Computed values

compound  symmetry  system  method  total magnetization of the cell [μ_B]  largest atomic spin magnetic moment [μ_B]
SrTa2O6  Pnma  Na substituting for Sr, 1 in 4  GGA-PBEsol  0.999  0.111